Formula; Symmetry; System; Method; Density of states within about 0.4 eV of the Fermi energy [states/eV per atom]
HfZrCS; P6̄m2, #187; nitrogen substitutional on carbon, 1/8 substitution; SOGGA; 0.246
L10 AuCu; -; antimony substitutional on copper, 1/16 substitution; DFT-r2SCAN; 0.285